First-principles data

With rev-vdW-DF2//r²SCAN+rVV10, we obtain for the reaction Hf* + iPrOH(g) → Hf(OiPr)* + H* (on O) at a top Hf atom (originally bonded to 6 O) on bare monoclinic HfO2(-111) (1.31 nm² cell) (remark: not checked against measurements) a ligand uptake energy (negative = exothermic) of -1.69 eV.